First-principles data

Q: What does PET-MAD-S 1.6 (machine-learned potential) give for TlNbSn2 (P63mc)?
A: The ΔE_f is 0.31 eV/atom.

Task: estimate the DFT (PBE) result for WZ AlAs (uniaxial strain ε = +1.5% along [1-100]).
Answer: min. optical phonon freq. at Γ (imag. as negative) 70.26 cm-1

Q: What does DFT (PBE) give for L10 NiFe (P4/mmm) (at 20 GPa) (remark: doubtful)?
A: The spin polarisation of the electronic states near the Fermi level is -19.88 %.

Q: What does PET-OMat-S (machine-learned potential) give for ordered Ge0.5Si2Sn0.5C2 (Imm2) (under biaxial strain of +3% in the (001) plane, other dimensions fixed)?
A: The ΔE vs. the undeformed cell is 22.60 meV/atom and the mean in-plane stress (negative in compression) is 8.637 GPa.

Q: What does PET-MAD-S 1.6 (machine-learned potential) give for PdPtSbAs (P3m1)?
A: The mean atomic volume is 19.3 Å³/atom.

Task: estimate the DFT (PBE) result for Mn2MgS4 (Fd-3m).
Answer: near-Fermi-level density of states (DOS, window half-width ≈ 0.4 eV) 0.597 states/eV per atom, spin polarisation of the electronic states near the Fermi level -78.03 % and maximum local spin moment 1.979 μB

Task: estimate the GW (G0W0 from PBE) result for A-type Y2O3 (P-3m1) (+4.5% shear strain between [11-20] and [0001]).
Answer: calculated minimum vertical band gap 6.016 eV
When unstrained Y2O3 (Ia-3) is measured, the band gap is 5.6 eV (approximate value).

Task: estimate the PBE+D4+U result for Mg3S2Se (I-4m2).
Answer: min. optical phonon freq. at Γ (imag. as negative) 81.67 cm-1

Q: What does DFT (PBEsol) give for Cd2MgS3 (P3m1) (+2.4% biaxial strain in the (0001) plane)?
A: The strain perpendicular to the (0001) plane is -2.118 %.

Task: estimate the DFT (PBEsol) result for Sr4Bi2PN (Amm2) (remark: doubtful).
Answer: near-Fermi-level density of states (DOS, window half-width ≈ 0.2 eV) 0.308 states/eV per atom

Q: What does DFT (PBE) give for 1T-RhTe2 (P-3m1) (+1.2% biaxial strain in the (0001) plane)?
A: The min. optical phonon freq. at Γ (imag. as negative) is 102.0 cm-1.

Task: estimate the DFT (PBEsol) result for Zn2MgO3 (P3m1) ((0001) biaxial strain, ε = +1.5%).
Answer: ΔE vs. the undeformed cell 3.214 meV/atom and mean in-plane stress (negative in compression) 2.940 GPa